Computed values

the reaction CH3CH2I* → C2H5* + I* on Ru(0001) precovered with 2.9 PF3 per nm² (1.02 nm² cell) was studied in harmonic transition-state theory on RPBE//rev-vdW-DF2 (remark: any barrier to entering the layer is left out), where its log10(reaction probability per collision from the gas) at 300 °C, site blocking by the layer ignored equals -7.6.

The Na–N complex (NaMg–NO) in rock-salt magnesium oxide (charge -1, spin 1/2, about C4v symmetry, nucleus: N with 5 Mg at 2.10 to 2.12 Å and 1 Na at 2.21 Å, part of the defect and with the most spin) was studied in DFT-HSE06, where its net p-electron spin within the atom's projector augmented-wave sphere equals 0.523 electrons.

Within RPBE on r2SCAN geometries, vacancy-mediated Sn diffusion in TiC (titanium carbide) in Fm-3m, No. 225 (occupying the C lattice site, associated with a missing C atom) (remark: not checked against measurements) is found to have an impurity–vacancy binding energy (positive if attractive) of 0.09 eV.

an isolated Ru adatom on Ti(0001) under 3% biaxial tensile strain was studied in transition-state theory on r2SCAN+rVV10 with PBEsol's prefactor (remark: not checked against measurements; the prefactor is assumed, and may be tenfold off), where its exchange frequency per pathway with a surface atom at 25 °C equals 0.0084 s⁻¹, its exchange frequency per pathway with a surface atom at 100 °C equals 6.8 s⁻¹, its exchange frequency per pathway with a surface atom at 250 °C equals 14000 s⁻¹ and its exchange frequency per pathway with a surface atom at 400 °C equals 960000 s⁻¹.